DFT results

gas-phase dissociation Et2O → OEt + C2H5, parent molecule: diethyl ether | CCSD(T)//ωB97X-D3(BJ) (remark: not checked against measurements; a structure keeps a stray imaginary mode) | bond strength (BDE, 0 K) 3.62 eV
Ru (0001), bare, reaction Hf(NMe2)4 → C8H23HfN4* + H* (by C-H scission; Hf(NMe2)4 = tetrakis(dimethylamido)hafnium) at a full inhibitor layer of acetylacetone (enol) (bound by Hacac → C5H7O2* + ½ H2; 2.5 per nm²), less one molecule per cell,, slab cell with a surface area of 1.57 nm² | r2SCAN+rVV10 | atoms-in-molecules (AIM) charge of the reacting Ru atom at the transition state 0.05 e | atoms-in-molecules (AIM) charge of the reacting C atom at the transition state 0.30 e | atoms-in-molecules (AIM) charge of the reacting H atom at the transition state -0.06 e
gaseous AlMe(OH), name: hydroxo(methyl)aluminium | ωB97M-V//ωB97X-D3(BJ) | Al 3s character of the orbital vacated on vertical ionization 38 % | Al 3p character of the orbital vacated on vertical ionization 29 % | C 2p character of the orbital vacated on vertical ionization 12 % | O 2p character of the orbital vacated on vertical ionization 8 % | ionized-orbital character not attributable to occupied free-atom shells (vertical ionization) 8 % | r_rms (ionized orbital, vertical ionization) 1.8 Å
gas-phase reaction Rh(MeCp)(chd) → Rh(chd) + MeCp, chd: 1,3-cyclohexadiene | a collision-limit estimate on r2SCAN-D4//PBE0-D3(BJ) (remark: not checked against measurements; a structure keeps a stray imaginary mode) | log10 of the upper limit to the high-pressure-limit rate constant (s⁻¹) at 200 °C -26.8 | log10 of the upper limit to the high-pressure-limit rate constant (s⁻¹) at 300 °C -18.4 | log10 of the upper limit to the high-pressure-limit rate constant (s⁻¹) at 400 °C -12.6
clean p(2×2)-reconstructed Ge(100) surface with asymmetric (buckled) dimers after uptake of 6.3 O atoms/nm², removal of one surface atom as Ge(g), A = 1.28 nm² per surface cell | r2SCAN+rVV10 (remark: not checked against measurements; a rebuilt layer, which a real surface needn't reach; an upper bound) | ΔE_rem (minimum over sites found, any ligands supplied by the surface) 5.01 eV
antipolar orthorhombic (Pbca) HfO2 with Al on 6.25% of the cation sites and compensating vacancies on 1.56% of the O sites, with the dopants filling adjacent cation planes in turn, normal to the polar phase's c axis, fully relaxed Hf30Al2O63 supercell | r2SCAN+rVV10 | ECN of Al 5.3 | average length of bonds to Al 1.942 Å | ECN of Hf 6.8 | average length of bonds to Hf 2.130 Å | ECN of O 3.4 | average length of bonds to O 2.115 Å
gas-phase dissociative ionization e⁻ + AsH2(OtBu) → AsH(OtBu)⁺ + H + 2 e⁻ | r2SCAN-D4//ωB97X-D3(BJ) (remark: not checked against measurements) | thermochemical onset at 0 K 10.37 eV
Cu (111), bare, reaction Hf(OiPr)4 → C12H27HfO4* + H* (by C-H scission; Hf(OiPr)4 = tetraisopropoxohafnium) at a full inhibitor layer of acetylacetone (enol) (bound by Hacac → C5H7O2* + ½ H2; 2.7 per nm²), slab cell with a surface area of 1.48 nm² | r2SCAN+rVV10 (remark: not checked against measurements; an unconfirmed saddle; the inhibitors move aside, over an unknown barrier) | apparent activation energy relative to the separated reactants 0.05 eV | energy barrier with respect to the adsorbed state 1.04 eV | TS energy on the inhibited surface relative to that on the uninhibited surface, each at its best site 1.07 eV
IrH(PF3)* decomposition to IrH* + PF3* on an Si-terminated IrSi(011) slab with axes labelled so that b < a < c | harmonic transition-state theory on optB88-vdW//rev-vdW-DF2 (remark: the same calculation in rev-vdW-DF2 missed its lab check on barriers; a much lower path may exist; only an estimate, as no saddle converged) | decadic logarithm of the forward rate coefficient in s⁻¹ at 200 °C -7.2 | decadic logarithm of the forward rate coefficient in s⁻¹ at 300 °C -3.8 | decadic logarithm of the forward rate coefficient in s⁻¹ at 400 °C -1.3 | log10 of the reverse rate constant in s⁻¹ at 300 °C, per site at unit coverages 5.1
a-InGaZnO4, O atom (bonded to 2 Ga and 1 Zn; to 1 In, 2 Ga and 2 Zn without the defect; 2.36 Å from the defect) at an O vacancy holding one H (charge +1; as H on metal; the missing O was bonded to 1 In and 3 Ga; nearest metals Ga at 2.0 Å, Ga at 2.3 Å, Ga at 2.4 Å, In at 2.5 Å and Ga at 3.7 Å) | HSE06 on r2SCAN geometries (remark: such values missed their lab check; a learned potential made the glass) | electric quadrupole coupling constant C_Q of the O-17 nucleus 4.58 MHz
Au2Be (I4/mmm) | DFT-r2SCAN (remark: not checked against measurements) | fraction of the Fermi surface area on open sheets 83 % | contribution of closed electron sheets to the total Fermi surface area 16 %
amorphous Si3N4 with 4.3 NH2 and 4.3 NH per nm², N atom (bonded to 2 C, and to Si of the surface) of intact adsorbed pyridine, coverage 0.86 per nm² | r2SCAN on r2SCAN+rVV10 geometries (remark: one small patch, and a learned potential made the glass; the surface is metastable, as it has a lower form) | ground-state QTAIM charge of N -1.39 e